{"formula": "monoclinic GaInO3", "xc": "HSE06@PBE", "calculated Eg^dir [eV]": 3.428, "lab value": "band gap 3.3 eV (β-Ga2O3 type, approximate)"}
{"formula": "L10 PdNi", "xc": "revTPSS", "DOS within ~0.4 eV of EF [states/eV per atom]": 1.355, "spin polarization near the Fermi level [%]": -61.75, "maximum site-projected spin moment [μ_B]": 0.818}
{"formula": "ilmenite-type MgSnO3", "sg": "R-3", "case": "(0001) surface, 18.8 Å film", "xc": "LDA", "valence band maximum below the vacuum level [eV]": 6.2}
{"formula": "(11-20)-oriented CuRh surface", "sg": "P-6m2", "case": "film 5.3 angstroms in thickness", "xc": "PBEsol", "remark": "doubtful", "spin polarization near the Fermi level [%]": -25.03, "maximum site-projected spin moment [μ_B]": 0.767}